MoO6Te (P4/mbm, No. 127), at 5 GPa
functional: HSE06@PBE
calculated smallest direct gap: 2.269 eV

AgO (R3m, No. 160)
functional: PBEsol
density: 6.795 g/cm³
mean distance to the nearest neighbour: 2.142 Å
lattice constant a: 3.501 Å
lattice constant c: 8.553 Å
mean distance from the Ag site to its 4 nearest neighbours: 2.142 Å
expt.: AgO (P21/c): density = 7.44 g/cm³ (298 K)

CdHgMg2Te4 (Cm, No. 8), -0.75% biaxial strain in the (001) plane
functional: RPBE
hole mass (harmonic mean over directions): 0.266 m_e
energy relative to the unstrained cell: 0.540 meV/atom
mean in-plane stress, positive in tension: -0.314 GPa

1T-PtTe2
functional: vdW-DF2
remark: doubtful: it relaxed to a cell whose proportions differ from the given one's by over 8%
elastic constant C13: 20.27 GPa
elastic constant C33: 25.42 GPa
elastic constant C44: 8.09 GPa
Poisson's ratio (Hill average): 0.306
longitudinal speed of sound in a polycrystal: 2.566 km/s
transverse speed of sound in a polycrystal: 1.357 km/s